DFT results

a-InGaZnO4 at a low density of 4.75 g/cm³, O atom (neighbours Zn at 1.96 Å (which has 4 O), Zn at 2.01 Å (4 O), Zn at 2.09 Å (4 O), In at 2.15 Å (3 O); 3.47 Å from the defect) at an O vacancy holding one H (charge 0; as H on metal; the missing O was bonded to 1 In, 1 Ga and 1 Zn; nearest metals In at 1.8 Å, Zn at 2.0 Å, Ga at 2.3 Å, In at 3.7 Å and Zn at 4.1 Å) by DFT-r2SCAN (remark: a learned potential made the glass; this form is never the stable one in HSE06) → s-orbital spin population in the atom's PAW sphere 0.010 electrons, p-orbital spin population in the atom's PAW sphere 0.088 electrons